Simulation summary

Q: What does PET-MAD, on structures that it relaxed and DFT didn't give for the (110) surface of Cs2NiO2 (I4/mmm) (remark: on (110), C next to Ni, H to Ni and O)?
A: The MLIP activation barrier E<sub>a</sub> for CH<sub>4</sub> dissociation from the gas phase at MLIP-optimized geometries is 1.734 eV, the MLIP activation barrier E<sub>a</sub> for dissociation of adsorbed CH<sub>4</sub> at MLIP-optimized geometries is 1.98 eV and the E<sub>TS</sub> for CH<sub>4</sub> dissociation (relaxed and evaluated with an ML potential) is 1.73 eV.

Q: What does PET-MAD, on structures that it relaxed and DFT didn't give for the skutterudite cobalt triphosphide(100) surface (remark: on the first side of (100), C next to Co, H to Co and P)?
A: The MLIP activation barrier E<sub>a</sub> for CH<sub>4</sub> dissociation from the gas phase at MLIP-optimized geometries is 1.17 eV, the MLIP activation barrier E<sub>a</sub> for dissociation of adsorbed CH<sub>4</sub> at MLIP-optimized geometries is 1.27 eV, the E<sub>TS</sub> for CH<sub>4</sub> dissociation (relaxed and evaluated with an ML potential) is 1.17 eV and the E<sub>ads</sub>(dissociated CH<sub>4</sub>, adjacent fragments, MLIP//MLIP) is 1.16 eV.